At the r2SCAN meta-GGA level, AlSrGeH in P3m1 (remark: signs depend on the cell's orientation) shows a piezoelectric strain constant d15 of -0.8 pC/N, a piezoelectric strain constant d22 of 2.5 pC/N, a piezoelectric strain constant d31 of 0.1 pC/N and a piezoelectric strain constant d33 of -8.4 pC/N.